DFT results

amorphous SiO2 with 4.1 OH per nm², reaction C5H9O2* + H* → tBuCOOH at a full inhibitor layer of pivalic acid (bound by tBuCOOH + OH* → C5H9O2* + H2O; 2.8 per nm²), 1.45 nm² cell by transition-state theory on HSE06-D3(BJ)//r2SCAN+rVV10 (remark: r2SCAN+rVV10 missed its lab check on layers' densities and losses; one patch of a glass that a learned potential made; the slab has a lower form; with estimated vibrations) -> activation energy from the local Arrhenius slope for gaseous product desorption at 250 °C 0.72 eV, 250 °C desorption rate constant of the gaseous product, as log10(k/s⁻¹) 9.9
Si-I, substitutional Pd impurity (Pd_Si), charge -1, spin 1/2, about C1 symmetry, nucleus: Si with 3 Si at 2.34 to 2.37 Å and 1 Pd at 2.35 Å, 2.35 Å from the atom with the most spin by HSE (remark: not the lowest state that a search found; the ground state is unsure) -> net spin within the atom's Voronoi cell 0.185 electrons, s-projected spin magnetization within the atom's PAW sphere 0.017 electrons, p-orbital spin population in the atom's PAW sphere 0.063 electrons, d-projected spin magnetization within the atom's PAW sphere 0.001 electrons